Simulation summary

formula, symmetry, functional, result
Ag3(AsF6)Br2, C2/m, DFT-r2SCAN, hole eff. mass (7° from ab-plane normal) 0.89 m0; hole eff. mass (b direction) 0.98 m0; m_h* (7° from a) 2.7 m0
Mg6LaCa5, "Immm, No. 71", DFT-r2SCAN, reflectance dip wavelength 420 nm; R at the reflectance dip 48 %
AlGa4LiTe8, "P-42m, No. 111", r²SCAN+rVV10, energy above hull (E_hull) 19 meV atom⁻¹; cohesive energy 3.17 eV/atom; calculated density 5.16 g/cm³; formation energy with SOC -0.482 eV/atom
CuHfSiAs, "P4/nmm, No. 129", DFT-r2SCAN, unscreened Drude plasma frequency ħω_p 3.54 eV; lowest of the three principal unscreened plasma energies 1.98 eV; lowest bulk plasmon energy 18.82 eV; absorptance averaged over the solar spectrum in the opaque limit 50 %; luminous transmittance of a 10 nm thick film 24 %; spectral extent of optical hyperbolicity 0.00 eV
AgLaSrS3, "Pnma, No. 62", r²SCAN+rVV10, lanthanum electric field gradient (V_zz) 2.07 ×10²¹ V/m²; EFG asymmetry parameter η at the La site 0.52; La quadrupolar coupling constant C_Q (absolute value) 10.3 MHz; max. NQR freq. (La) 2.15 MHz
SnCaLi, "P-6m2, No. 187", DFT-r2SCAN, imaginary part of the interband dielectric function at 0.5 eV 15; imaginary part of the interband dielectric function at 0.75 eV 6.0; imaginary part of the interband dielectric function at 1 eV 3.6; imaginary part of the interband dielectric function at 1.25 eV 4.7; imaginary part of the interband dielectric function at 1.5 eV 16; imaginary part of the interband dielectric function at 2 eV 14
C12H8AgN2O4, "P2_1/c, No. 14", r²SCAN+rVV10 shifted to the HSE06 gap, "refractive index n at 4° from [100] (λ = 589 nm) 1.87; refractive index for 589 nm light polarised parallel to the b-axis 1.93; refractive index (589 nm, nearly ⊥ ab plane) 2.49"
VSbO4, "Pnna, No. 52", r²SCAN shifted to the HSE06 gap, computed absorption onset relative to the band gap 0.21 eV; direct absorption onset at α = 10 μm⁻¹ 3.06 eV; α at 589 nm (direct transitions only) 0.00 per μm; theoretical maximum power conversion efficiency of a 0.5 μm thick solar cell from direct absorption 9.9 %
BaCu3InS4, Ama2, GW (G₀W₀@r²SCAN), Z factor at the valence band edge 0.71; QP weight at the CBM 0.79
VTiO4, "I4_1md, No. 109", r²SCAN+U, V local moment 0.82 μ_B
Pb3Ca5, "P6_3/mcm, No. 193", DFT-r2SCAN, unscreened Drude plasma frequency ħω_p 1.87 eV; lowest of the three principal unscreened plasma energies 1.26 eV; lowest bulk plasmon energy 8.32 eV; absorptance averaged over the solar spectrum in the opaque limit 54 %; luminous transmittance of a 10 nm thick film 29 %; spectral extent of optical hyperbolicity 0.00 eV
Sc4MgZn3, R-3m, DFT-r2SCAN, CIELAB lightness L* 76; CIELAB red-green coordinate a* 1; b* -2; C* 2
Tl2MgC2O6, "R-3, No. 148", r²SCAN+rVV10, splitting of the top two valence bands 0.94 eV
C3H6KO7P, "P2_12_12_1, No. 19", r²SCAN+rVV10, electron effective mass 26.00 m0
C16H32O4, "P-1, No. 2", r²SCAN+rVV10, energy above hull (E_hull) 138 meV atom⁻¹; cohesive energy 4.29 eV/atom; calculated density 1.19 g/cm³
Ag2HfB2O6, "C2/m, No. 12", DFT-r2SCAN, hole eff. mass (b direction) 1.2 m0; effective mass of holes at 6° to the bc-plane normal 2.9 m0; effective hole mass along a direction tilted 6° from the c axis 5.7 m0
TaBa4As4, "P4_2/nmc, No. 137", r²SCAN+rVV10, Ta–As nearest-neighbor distance 2.48 angstrom; Ba–As nearest-neighbor distance 3.36 angstrom
GaCu2Sr, "R-3m, No. 166", DFT-r2SCAN, E_f -0.28 eV/atom
6H-RuBaO3, -, DFT-r2SCAN, imaginary part of the interband dielectric function at 3 eV 2.5; imaginary part of the interband dielectric function at 5 eV 3.8
GaCuZr, "Imm2, No. 44", DFT-r2SCAN, modulus of rigidity 78.2 GPa; Young's modulus of elasticity 196 GPa; Poisson's coefficient ν 0.25; calculated density 7.59 g/cm³; modulus of hydrostatic compression 131 GPa; universal anisotropic index 0.17
Mg3GeI8, "R-3m, No. 166", r²SCAN+rVV10, E_f -0.99 eV/atom
V5MgO10, "P1, No. 1", r²SCAN+U, Curie temp. 126 K; magnetic ordering temperature in the mean-field approximation 237 K; Curie–Weiss θ 197 K; energy span of the magnon dispersion 174 meV; spin-wave exchange stiffness D 101 meV Å²; micromagnetic exchange constant 1.6 pJ/m
VP5O15, "Pc, No. 7", r²SCAN+rVV10, P–O nearest-neighbor distance 1.46 angstrom; V–O nearest-neighbor distance 1.83 angstrom
La8As4PS3, "R-3m, No. 166", r²SCAN+rVV10, phosphorus electric field gradient (V_zz) -0.54 ×10²¹ V/m²; EFG asymmetry parameter η at the P site 0.00; sulfur electric field gradient (V_zz) 0.68 ×10²¹ V/m²; EFG asymmetry parameter η at the S site 0.81; S quadrupolar coupling constant C_Q (absolute value) 1.15 MHz; max. NQR freq. (S) 0.632 MHz